Simulation summary

Compound  Space group  System  Method  Result
Zr$_{3}$HfSe$_{6}$S$_{2}$  -  freestanding sheet  r²SCAN  harmonic average of the effective mass of holes over crystal directions 0.198 mₑ
Ir$_{3}$Zr$_{2}$Li$_{3}$B  No. 160  -0.75% uniaxial strain along [0001]  revPBE  density of electronic states g(E) within roughly 0.2 eV on either side of the Fermi level 0.576 states/eV per atom